Simulation summary

Compound, Space group, Case, Theory, Remark, E_vac − E_VBM [eV]
AsP3, -, "Te substitutional on As in a sheet, substitution level 1/12", TASK, doubtful, 5.01
Hg2Zn2STe3, Cm, "(010) surface, 4.3 Å film", r2SCAN meta-GGA, -, 5.80
RhTeBr, C2/m, "two-dimensional structure, 1L", rVV10, -, 5.54
Li2TaO3, C2/m, "(010) facet, 8.8-Å-thick slab", HSE06 hybrid DFT, -, 4.46